* TiSi2 [Fddd], N hopping between interstitial positions, at the highest saddle for diffusion in three dimensions, N next to 2 Si and 2 Ti: r²SCAN shortest nitrogen-silicon distance 1.71 Å, shortest nitrogen-titanium distance 1.85 Å, distance between the N atom and the closest Si site of the perfect lattice 1.16 Å, site-to-site distance d for the N jump 1.30 Å
* Ni3Si [Pm-3m], N hopping between interstitial positions, at the highest saddle for diffusion in three dimensions, N next to 1 Si and 3 Ni: r²SCAN shortest nitrogen-silicon distance 1.69 Å, shortest nitrogen-nickel distance 1.77 Å, distance between the N atom and the closest Si site of the perfect lattice 1.25 Å, site-to-site distance d for the N jump 1.19 Å
* NiSi [Pnma], N hopping between interstitial positions, at the highest saddle for diffusion along [100], N next to 2 Si and 2 Ni: r²SCAN shortest nitrogen-silicon distance 1.74 Å, shortest nitrogen-nickel distance 1.85 Å, distance between the N atom and the closest Ni site of the perfect lattice 1.41 Å, site-to-site distance d for the N jump 0.76 Å
* interstitial N at the (112)[1-10] symmetric tilt grain boundary in C11b MoSi2, 2.44 solute atoms per nm²: r²SCAN shortest nitrogen-silicon distance 1.72 Å, Bader charge of the N solute -2.34 e, Δδn (normal expansion, relative to clean GB) 0.11 Å
* IrSi [Pnma], N hopping between interstitial positions, at the highest saddle for diffusion along [010], N next to 2 Si: r²SCAN shortest nitrogen-silicon distance 1.68 Å, distance between the N atom and the closest Si site of the perfect lattice 1.35 Å, site-to-site distance d for the N jump 1.68 Å
* TiSi [Pnma], N hopping between interstitial positions, at the highest saddle for diffusion along [010], N next to 1 Si and 2 Ti: r²SCAN shortest nitrogen-silicon distance 1.68 Å, shortest nitrogen-titanium distance 1.86 Å, distance between the N atom and the closest Si site of the perfect lattice 1.23 Å, site-to-site distance d for the N jump 1.80 Å